Calculated properties

4H-silicon carbide (No. 186), substitutional H impurity at the C site, 4H, C k site, +1 charge state, off-center H by r²SCAN + T-matrix (remark: not checked against measurements; the defect's scattering is probably a little low; a charged defect's resonance can depend on the cell's size) -> first (lowest) phonon-scattering resonance frequency, from phase shifts, whether sharp or broad 3.8 THz